DFT results

Task: estimate the r²SCAN result for LaLu2NbO7 (lanthanum lutetium niobium oxide) (Cmcm) (remark: doubtful: the cell isn't fully relaxed).
Answer: hole mass (harmonic mean over directions) 1.768 m_e and energy of mixing from La3NbO7 and Lu3NbO7 in the Cmcm structure -40.81 meV/atom

Task: estimate the GGA-PBEsol result for Ag2CdGeTeS3 (P1).
Answer: hole mass (harmonic mean over directions) 0.329 m_e and energy of mixing from Ag2CdGeTe4 and Ag2CdGeS4 in the I-4 structure 19.12 meV/atom

Q: What does GGA-PBEsol give for Bi2VSbO8 (I-4)?
A: The hole mass (harmonic mean over directions) is 1.218 m_e and the highest zone-centre vibration of the computed cell is 773.6 cm⁻¹.

Task: estimate the r²SCAN result for a sheet of rhombohedral CrCl3 (layer count 1).
Answer: hole mass (harmonic mean over directions) 3.021 m_e and largest spin moment on one atom 2.956 μB

Task: estimate the GGA-PBEsol result for LiAlSe2 (lithium aluminum selenide) (I-42d).
Answer: hole mass (harmonic mean over directions) 0.536 m_e

Task: estimate the GGA-PBEsol result for SrZnOTe (Cmc21).
Answer: hole mass (harmonic mean over directions) 0.331 m_e, shear modulus (Hill average) 22.76 GPa, Young's modulus (Hill average) 59.57 GPa, Poisson's ratio (Hill average) 0.309 and longitudinal speed of sound in a polycrystal 3.927 km/s

Task: estimate the r²SCAN result for Ca5MgS6 (calcium magnesium sulfide) (C2/m).
Answer: hole mass (harmonic mean over directions) 0.530 m_e

Q: What does GGA-PBEsol give for KInSbH (R3m) (remark: doubtful)?
A: The hole mass (harmonic mean over directions) is 0.197 m_e.